Computed values

## Co2FeSi [Fm-3m]
r²SCAN+DMFT at 600 K with a fixed double counting results
visible light transmittance of a 10 nm metal film (DMFT): 25 %
paramagnetic gap from the DMFT optics calculation: 0.0 eV
ratio of DMFT to DFT optical spectral weight up to 0.5 eV: 57 %
α_DMFT(λ = 5000 nm): 23.2 per μm
R(5000 nm) from DMFT: 81 %
flat-surface solar absorptivity calculated by DMFT: 41 %

## DyFe4Be [P6/mmm]
r²SCAN+DMFT at 600 K with a fixed double counting results
remark: 4f levels left out
visible light transmittance of a 10 nm metal film (DMFT): 24 %
paramagnetic gap from the DMFT optics calculation: 0.0 eV
ratio of DMFT to DFT optical spectral weight up to 0.5 eV: 83 %
α_DMFT(λ = 5000 nm): 30.4 per μm
R(5000 nm) from DMFT: 85 %
flat-surface solar absorptivity calculated by DMFT: 34.5 %

## full-Heusler Co2FeAl
r²SCAN+DMFT at 600 K with a fixed double counting results
visible light transmittance of a 10 nm metal film (DMFT): 23 %
paramagnetic gap from the DMFT optics calculation: 0.0 eV
ratio of DMFT to DFT optical spectral weight up to 0.5 eV: 54 %
α_DMFT(λ = 5000 nm): 19.4 per μm
R(5000 nm) from DMFT: 77 %
flat-surface solar absorptivity calculated by DMFT: 37.2 %

## ErMn2B6 [Immm]
r²SCAN+DMFT at 600 K with a fixed double counting results
remark: 4f levels left out
visible light transmittance of a 10 nm metal film (DMFT): 30 %
paramagnetic gap from the DMFT optics calculation: 0.0 eV
ratio of DMFT to DFT optical spectral weight up to 0.5 eV: 90 %
α_DMFT(λ = 5000 nm): 27.1 per μm
R(5000 nm) from DMFT: 84 %
flat-surface solar absorptivity calculated by DMFT: 44.3 %

## LaMn2Ni3 [P6/mmm]
r²SCAN+DMFT at 600 K with a fixed double counting results
visible light transmittance of a 10 nm metal film (DMFT): 22 %
paramagnetic gap from the DMFT optics calculation: 0.0 eV
ratio of DMFT to DFT optical spectral weight up to 0.5 eV: 58 %
α_DMFT(λ = 5000 nm): 25.7 per μm
R(5000 nm) from DMFT: 82 %
flat-surface solar absorptivity calculated by DMFT: 35.7 %

## Bi5Fe2O12 [C2/m]
PBEsol+DMFT at 600 K with no U on the anions results
visible light transmittance of a 10 nm metal film (DMFT): 67 %
ratio of DMFT to DFT optical spectral weight up to 0.5 eV: 33 %
DMFT solar absorptance of a flat metal surface: 76 %
α_DMFT(λ = 633 nm): 14.6 per μm
R(633 nm) from DMFT: 23 %
calculated paramagnetic bandgap E_g in the dynamical mean-field theory optics calculation: 0.0 eV

## Zr3Co2In3 [P-62m]
r²SCAN+DMFT at 600 K with a fixed double counting results
visible light transmittance of a 10 nm metal film (DMFT): 21 %
paramagnetic gap from the DMFT optics calculation: 0.0 eV
ratio of DMFT to DFT optical spectral weight up to 0.5 eV: 94 %
α_DMFT(λ = 5000 nm): 25.7 per μm
R(5000 nm) from DMFT: 82 %
flat-surface solar absorptivity calculated by DMFT: 43.2 %

## Mn3Si [Pm-3n]
r²SCAN+DMFT at 600 K with a fixed double counting results
visible light transmittance of a 10 nm metal film (DMFT): 23 %
paramagnetic gap from the DMFT optics calculation: 0.0 eV
ratio of DMFT to DFT optical spectral weight up to 0.5 eV: 72 %
α_DMFT(λ = 5000 nm): 32.6 per μm
R(5000 nm) from DMFT: 86 %
flat-surface solar absorptivity calculated by DMFT: 36.9 %
measured: Mn3Si (Fm-3m): band gap = 0 eV (metallic, no gap)

## NaNiCo3O8 [C2/m]
PBEsol+DMFT at 600 K with no U on the anions results
remark: as a metal, which may be false
visible light transmittance of a 10 nm metal film (DMFT): 45 %
ratio of DMFT to DFT optical spectral weight up to 0.5 eV: 58 %
DMFT solar absorptance of a flat metal surface: 70 %
α_DMFT(λ = 633 nm): 22.8 per μm
R(633 nm) from DMFT: 30 %
calculated paramagnetic bandgap E_g in the dynamical mean-field theory optics calculation: 0.0 eV

## Mn2GaGe [I4mm]
r²SCAN+DMFT at 600 K with a fixed double counting results
visible light transmittance of a 10 nm metal film (DMFT): 17 %
paramagnetic gap from the DMFT optics calculation: 0.0 eV
ratio of DMFT to DFT optical spectral weight up to 0.5 eV: 120 %
α_DMFT(λ = 5000 nm): 18.7 per μm
R(5000 nm) from DMFT: 76 %
flat-surface solar absorptivity calculated by DMFT: 41.5 %

## SrFe4Sb12 [Im-3]
r²SCAN+DMFT at 600 K with no U on the anions and a fixed double counting results
visible light transmittance of a 10 nm metal film (DMFT): 12 %
paramagnetic gap from the DMFT optics calculation: 0.0 eV
ratio of DMFT to DFT optical spectral weight up to 0.5 eV: 73 %
α_DMFT(λ = 5000 nm): 14.2 per μm
R(5000 nm) from DMFT: 71 %
flat-surface solar absorptivity calculated by DMFT: 44.6 %
measured: band gap = 0 eV (filled skutterudite, a metal, no gap)

## HoFe2B2 [I4/mmm]
r²SCAN+DMFT at 600 K with a fixed double counting results
remark: 4f levels left out
visible light transmittance of a 10 nm metal film (DMFT): 22 %
paramagnetic gap from the DMFT optics calculation: 0.0 eV
ratio of DMFT to DFT optical spectral weight up to 0.5 eV: 75 %
α_DMFT(λ = 5000 nm): 31.9 per μm
R(5000 nm) from DMFT: 88 %
flat-surface solar absorptivity calculated by DMFT: 43.9 %

## CsCl-type MnHg
r²SCAN+DMFT at 600 K with a fixed double counting results
visible light transmittance of a 10 nm metal film (DMFT): 20 %
paramagnetic gap from the DMFT optics calculation: 0.0 eV
ratio of DMFT to DFT optical spectral weight up to 0.5 eV: 67 %
α_DMFT(λ = 5000 nm): 24.9 per μm
R(5000 nm) from DMFT: 82 %
flat-surface solar absorptivity calculated by DMFT: 36 %
measured: band gap = 0 eV (metallic, no gap)

## Zr2FeCo3 [R-3m]
r²SCAN+DMFT at 600 K with a fixed double counting results
visible light transmittance of a 10 nm metal film (DMFT): 14 %
paramagnetic gap from the DMFT optics calculation: 0.0 eV
ratio of DMFT to DFT optical spectral weight up to 0.5 eV: 96 %
α_DMFT(λ = 5000 nm): 28.2 per μm
R(5000 nm) from DMFT: 84 %
flat-surface solar absorptivity calculated by DMFT: 32.4 %

## LaMnFeSi2 [I-4m2]
r²SCAN+DMFT at 600 K with a fixed double counting results
visible light transmittance of a 10 nm metal film (DMFT): 30 %
paramagnetic gap from the DMFT optics calculation: 0.0 eV
ratio of DMFT to DFT optical spectral weight up to 0.5 eV: 66 %
α_DMFT(λ = 5000 nm): 19.8 per μm
R(5000 nm) from DMFT: 77 %
flat-surface solar absorptivity calculated by DMFT: 48.2 %

## Dy2FeCo3 [R-3m]
r²SCAN+DMFT at 600 K with a fixed double counting results
remark: 4f levels left out
visible light transmittance of a 10 nm metal film (DMFT): 20 %
paramagnetic gap from the DMFT optics calculation: 0.0 eV
ratio of DMFT to DFT optical spectral weight up to 0.5 eV: 107 %
α_DMFT(λ = 5000 nm): 28.1 per μm
R(5000 nm) from DMFT: 84 %
flat-surface solar absorptivity calculated by DMFT: 36.7 %